Within r2SCAN, Al(SeO4)F [C2/c] is found to have a total (electronic + ionic) dielectric constant of 6.2.